Simulation summary

crystal, functional, interface energy [J/m²]
Si(111) with an YIn overlayer, r²SCAN, 0.31
InAlP2(110) with a HfSn overlayer, r²SCAN, 0.07